Within LDA, V$_{4}$SiTe$_{8}$ (space group F$\bar{4}$3m) (remark: doubtful: the run may have ended in a false, metastable or unconverged electronic or spin state) is found to have a density of states within about 0.4 eV of the Fermi level of 0.710 states/eV per atom, a spin polarisation near the Fermi level of 1.15 % and a largest spin moment on one atom of 0.764 μB.
Nb$_{4}$Pt (space group Fmmm) was studied in r2SCAN+D3(BJ)+SOC, where its density of states within about 0.4 eV of the Fermi level equals 0.966 states/eV per atom.
TiZn$_{2}$Si (space group C2/m) was studied in PBEsol, where its density of states within about 0.4 eV of the Fermi level equals 0.342 states/eV per atom.
Within TASK, Ag$_{6}$TeSe$_{6}$ (space group R$\bar{3}$m) is found to have a density of states within about 0.4 eV of the Fermi level of 0.380 states/eV per atom.
Within HSE06, Hf2ZrZn3Al6 (space group C2/m) is found to have a density of states within about 0.4 eV of the Fermi level of 0.222 states/eV per atom, a shear modulus (Hill average) of 84.77 GPa, a Young's modulus (Hill average) of 202.6 GPa, a highest zone-centre vibration of the computed cell of 345.4 cm⁻¹, an energy of mixing from HfZnAl2 and ZrZnAl2 in the P4/mmm structure of -0.081 meV/atom and a Poisson's ratio (Hill average) of 0.195.
Within r2SCAN, Cd$_{3}$Nd (space group Fm$\bar{3}$m) (remark: not the ground state) is found to have a density of states within about 0.4 eV of the Fermi level of 1.284 states/eV per atom, a spin polarisation near the Fermi level of 72.23 % and a largest spin moment on one atom of 3.505 μB.
indium(II) telluride (InTe) (space group Fm$\bar{3}$m) was studied in MS-B86bl, where its density of states within about 0.4 eV of the Fermi level equals 0.408 states/eV per atom.
Within HSE06, WC (space group P21/m) is found to have a density of states within about 0.4 eV of the Fermi level of 0.339 states/eV per atom.